Calculated properties

At the DFT-r2SCAN level, Cu-doped Σ13 (431)[-111] symmetric tilt grain boundary in bcc Mo (areal solute density 1/1.01 nm⁻²) (remark: this method missed its lab check) shows a ΔE_seg for the most stable segregation site, bulk Mo substitutional reference (negative = attractive) of -0.73 eV.